1. Cd2ZnSe2S(100) surface (Cmc21), outermost layer CdSe, subsurface ZnS, from the bulk band edges: HSE06 hybrid DFT ionization energy 6.36 eV
2. BaAl2(P2O7)2 (P-1), Cl incorporated on the O sublattice, 2i site, fractional coordinates 0.07, 0.68, 0.26, growth regime where this defect forms most readily: r2SCAN with HSE06 band edges formation energy with Fermi level in mid gap 2.34 eV
3. UO2Cl2 (Pnma), Ta incorporated on the U sublattice, chemical potentials set by the host's decomposition products: r2SCAN with HSE06 band edges (remark: further charges may be stable) formation energy with Fermi level at valence band top (charge +1) 1.79 eV, formation energy with Fermi level at valence band top (charge 0) 3.64 eV, formation energy with Fermi level at valence band top (charge -1) 5.35 eV
4. intermetallic Pt3CuAg2(0001) surface (P-3m1), outermost layer Pt, subsurface Ag, Pt and Cu and, on the other side, outermost layer Ag, subsurface Pt and Cu: r2SCAN meta-GGA mean surface energy 1.26 J/m², mean tensile surface stress averaged over directions 3.1 N/m
5. D019 Mn3Sn, dilute-limit P incorporation: r2SCAN meta-GGA (remark: it replaces Mn; with a chemical potential of 0.0 eV for the replaced atom) heat of solution from its element -0.19 eV
6. Ba2SrCu3F14 (barium strontium copper fluoride) (C2/c), neutral Ba vacancy, Ba-rich: r2SCAN meta-GGA unrelaxed formation energy 12.91 eV, change of net moment 0.1 μB
7. HfBe (Cmcm), (110) surface, ending in Hf over Be: r2SCAN meta-GGA work function 3.03 eV
8. MgO (Fm-3m), (210) surface, ending in MgO over MgO: r2SCAN meta-GGA surface energy 1.84 J/m²; vs expt.: MgO (Fm-3m): mean surface energy 1 J/m² (298 K, in vacuum)
9. ceria (CeO2), complex of an O vacancy and Sc incorporated on the Ce sublattice: HSE06 hybrid DFT (remark: the host may rearrange around Sc_Ce(+2)) binding energy (positive if they attract) (Fermi level at the host's own trapped hole's level) -0.10 eV
10. monoclinic HfO2 (P21/c), Sr on Hf's site next to interstitial F: HSE06 hybrid DFT (remark: Sr_Hf–F_i(-1) can rearrange into a lower defect; the host may rearrange around Sr_Hf–F_i(-1); Sr_Hf–F_i can rearrange into a lower defect) metastable transition level above valence band (-1/-2) 2.60 eV, metastable transition level below conduction band (-1/-2) 3.09 eV
11. rutile SnO2, complex of Ta incorporated on the Sn sublattice and N incorporated on the O sublattice: HSE06 hybrid DFT net spin moment (charge +1) 1 μB, net spin moment (charge 0) 0 μB
12. CsAgO (cesium silver oxide) (I4/mmm), interstitial H atom: r2SCAN+rVV10 with HSE06 band edges unpaired electrons (charge +1) 0.00, unpaired electrons (charge 0) 1, unpaired electrons (charge -1) 0.00
13. alpha-quartz SiO2(0001) surface, outermost layer O, subsurface Si: r2SCAN meta-GGA theoretical gap at face 4.58 eV
14. luzonite Ga3AlAs4 (P-43m), Al migration by the interstitial mechanism, charge: 3, path: the easiest: r2SCAN on a learned potential's paths migration barrier 0.97 eV
15. CuAu-type InGaAs2, complex of a Ga vacancy and Be incorporated on the Ga sublattice, chemically ordered alloy: HSE06 hybrid DFT (remark: Be_Ga–v_Ga can rearrange into a lower defect; v_Ga can rearrange into a lower defect) binding energy (positive if they attract) (Fermi level at mid-gap) -0.15 eV, binding energy (positive if they attract) (Fermi level at the conduction band's bottom) -0.39 eV
16. intermetallic MgRh4(110) surface (I4/m), outermost layer half a plane of Mg, subsurface Rh: r2SCAN meta-GGA outer atoms move out from slab middle (Mg) -0.06 Å
17. SrLaAuSe2S (Cmcm), S vacancy: r2SCAN+rVV10 with HSE06 band edges (remark: further charges may be stable) zero phonon line (electron capture at charge +2) 1.38 eV, relaxation energy (electron capture at charge +2) 0.53 eV, mean phonon energy (electron capture at charge +2) 11 meV, lower bound on the Huang Rhys factor (electron capture at charge +2) 47.5, classical barrier to nonradiative capture (electron capture at charge +2) 0.34 eV, emission peak if radiative (electron capture at charge +2) 0.85 eV
18. intermetallic CaMg2Ag(100) surface (Cmcm), outermost layer CaMg2Ag, subsurface CaMg2Ag: r2SCAN meta-GGA work function 3.35 eV
19. KH3Se2O8 (P21/c), interstitial Li atom, chemical potentials set by the host's decomposition products: r2SCAN with HSE06 band edges (remark: further charges may be stable) formation energy with Fermi level at valence band top (charge +1) -1.65 eV
20. Ca2ZnN2 (calcium zinc nitride) (I4/mmm), native N interstitial: r2SCAN with HSE06 band edges unpaired electrons (charge +1) 0.00, unpaired electrons (charge 0) 1, unpaired electrons (charge -1) 0.00
21. Sr3LaRhO6 (R-3c), (01-12) surface, ending in half a plane of SrLa over O, from the bulk band edges: r2SCAN meta-GGA (remark: The ionisation energy lies outside the usual range, so it may be wrong) electron affinity -0.75 eV
22. Ag3CuIn4Te8 (silver copper indium telluride) (P-4), (101) surface, outermost layer AgCu, subsurface 2 Te and Ag, from the bulk band edges: r2SCAN+rVV10 ionization energy 5.08 eV
23. BaNb2O4 (barium niobium oxide) (Pbcm), self-localized hole: r2SCAN meta-GGA (remark: no self-trapped carrier was found) trapping energy 0.00 eV
24. hexagonal La2O3 (P-3m1), N incorporated on the O sublattice: HSE06 hybrid DFT transition level above valence band (0/-1) 2.31 eV, transition level below conduction band (0/-1) 3.00 eV